Calculated properties

## orthorhombic La$_2$ScPd$_4$Si$_3$ (space group C222), As replacing Si (5-fold site), 1/9 substitution
r²SCAN results
electronic density of states near the Fermi level (within about 0.4 eV): 0.582 states/eV per atom

## rhombohedral Ta$_4$VCrC$_4$ (space group R$\bar{3}$m), neutral C vacancy (next to 3 Ta and 3 V), 40-atom simulation cell
r²SCAN results
electronic density of states near the Fermi level (within about 0.4 eV): 0.391 states/eV per atom
spin polarization near E$_F$: 20.72 %
total magnetization of the cell: 7.788 μB
maximum atom-resolved spin moment: 2.139 μB